Ruddlesden-Popper strontium orthotitanate, 15 GPa
functional: DFT-PBEsol
change in volume: -8.438 %